First-principles data

ZrO<sub>2</sub>(-111) (monoclinic, fluorinated, F coverage 18.0 nm⁻²), surface Zr atom (bonded to 3 O and 4 F; 2.3 Å below the surface's top heavy atom; one of 3 alike); r2SCAN+rVV10 (remark: the surface is metastable, as it has a lower form); shortest Zr–O bond: 1.97 Å; max. Zr-O bond distance: 2.24 Å; shortest Zr–F bond: 2.01 Å; max. Zr-F bond distance: 2.36 Å
cubic BAs in F-43m, Cl on As's site; hybrid DFT (HSE06); zero-phonon line (ZPL) for electron capture at q = +1: 1.05 eV; reorganization energy for electron capture by the q = +1 defect: 0.11 eV; mean phonon energy E<sub>ph</sub> for capture of an electron by the +1 charge state: 51 meV; lower-bound Huang-Rhys factor for capture of an electron by the defect with charge +1: 2.1; classical barrier height E<sub>b</sub> for radiationless electron capture at defect charge +1: 2.10 eV; luminescence band maximum for radiative capture of an electron by the defect with charge +1: 0.95 eV
amorphous multicomponent oxide with In, Ga and Zn cations in a mole ratio of 3:2:1, In atom (bonded to 6 O; 3.66 Å from the defect) at an O vacancy (charge +2; the missing O was bonded to 2 In and 1 Zn; nearest metals In at 2.3 Å, In at 2.6 Å, Zn at 2.8 Å, Ga at 2.9 Å and Ga at 3.4 Å); DFT (r2SCAN) (remark: such values missed their lab check, which had only other elements; a learned potential made the glass); nuclear quadrupole interaction constant C_Q(¹¹⁵In): -149 MHz; η<sub>Q</sub>: 0.45
tetragonal PbTiO3 in P4mm, Ga on Ti's site, in the growth that favours it most, with chemical potentials relative to the elements of -3.57 eV for Ga and -8.05 eV for Ti; r2SCAN with HSE06 band edges (remark: not checked against measurements); defect formation energy of the -1 charge state for E<sub>F</sub> at the valence band edge: 1.44 eV; defect formation energy E^f for a mid-gap Fermi level: -0.09 eV
trigonal ditantalum carbide in P-3m1, trigonal, migration of the H interstitial; RPBE on rescaled r2SCAN geometries (remark: not checked against measurements); classical energy barrier to three-dimensional migration (no ZPE): 2.72 eV; migration energy E<sub>m</sub> for three-dimensional diffusion including r2SCAN ZPE: 2.75 eV
gaseous Ti(SiH3)Cl3⁻, doublet, anion of: trichloro(silyl)titanium; ωB97X-D3(BJ); Ti–Si interatomic distance: 2.574 Å; shortest Ti–Cl bond length (central atom to ligand): 2.265 Å; longest Ti–Cl distance from the central atom to a ligand: 2.287 Å; narrowest Cl–Ti–Cl angle: 108 °; maximum bond angle θ(Cl-Ti-Cl): 119 °; smallest Cl–Ti–Si bond angle: 100 °
gas-phase reaction AlH2(NMe2) → AlH + HNMe2; PBE0-D3(BJ); imaginary frequency of the transition state (absolute value): 1396 cm^-1; d(Al-H) of the breaking bond in the transition state: 1.696 Å; d(Al-N) of the breaking bond in the transition state: 1.917 Å; forming N-H bond length in the transition state: 1.489 Å
isolated neutral Li–Ag atom pair, lowest electronic state found; scalar-relativistic r2SCAN; ε<sub>HOMO</sub>(R = 1.4 Å): -4.57 eV; ε<sub>HOMO</sub>(R = 1.5 Å): -4.57 eV; ε<sub>HOMO</sub>(R = 1.6 Å): -4.55 eV; ε<sub>HOMO</sub>(R = 1.8 Å): -4.46 eV; ε<sub>HOMO</sub>(R = 2 Å): -4.35 eV